| formula | system | functional | remark | interatomic potential energy U(r) at r = 0.35 Å [eV] | interatomic potential energy U(r) at r = 0.4 Å [eV] | interatomic potential energy U(r) at r = 0.45 Å [eV] | interatomic potential energy U(r) at r = 0.5 Å [eV] | interatomic potential energy U(r) at r = 0.6 Å [eV] | interatomic potential energy U(r) at r = 0.7 Å [eV] |
|---|---|---|---|---|---|---|---|---|---|
| two-atom system of uncharged Se and Bi in free space | lowest state found, E(AB) − E(A) − E(B) | scalar-relativistic r²SCAN | not checked against measurements | 9682.8 | 6696.8 | 4727.5 | 3372.6 | 1821.4 | 1062.9 |